Simulation summary

Compound & Symmetry & System & Method & Remark & Result \\
\hline
K2SnGeCl6 & P4/mmm & - & HSE06+D3(BJ) & - & calculated band gap 0.46 eV \\
SrAl2Ag & P4/mmm & - & PET-OMat-S (machine-learned potential) & - & Hill shear modulus 23.34 GPa; Young's modulus (Voigt–Reuss–Hill average) 60.01 GPa; single-crystal elastic constant C11 53.82 GPa; single-crystal elastic constant C12 36.46 GPa; single-crystal elastic constant C13 40.72 GPa; single-crystal elastic constant C33 92.67 GPa \\
Gd3PtAu2In & Pnma & - & PBE+U & - & magnetic moment 3.14 Bohr magnetons per atom \\
In2Ga2SSe3 & - & 2D sheet, isotropic in-plane strain of +1.5% & RPBE & doubtful & E_vac − E_CBM 3.93 eV \\
Ga7AlP8 & P-4m2 & - & r2SCAN+D3(BJ) & - & hole effective mass (harmonic mean over directions) 0.250 m_0 \\
YScAlN3 & C2/m & - & PET-OMAD-S (machine-learned potential) & - & formation energy from the elements -1.56 eV/atom \\
HfSSe & - & 2D sheet & DFT-LDA & - & lattice parameter along the a axis 3.619 Å; b-axis lattice constant 6.254 Å; mean distance to the closest neighbouring atom 2.542 Å; thickness between the outermost atoms 3.188 Å; shortest center-to-vertex distance in the Se coordination polyhedron 2.631 Å; longest center-to-vertex distance in the Se coordination polyhedron 2.647 Å \\
BaTiTe3 & P63/mmc & - & SevenNet-l3i5 (machine-learned potential) & without LO-TO splitting & highest phonon wavenumber at q = 0 (without LO–TO splitting) 194 cm⁻¹ \\